{"compound": "SnHf3O8", "space_group": "Immm, #71", "system": "on the lattice of Ti3SnO8", "method": "HSE06", "computed smallest direct gap [eV]": 5.224}
{"compound": "BN", "system": "sheet", "method": "rSCAN", "computed smallest direct gap [eV]": 5.354}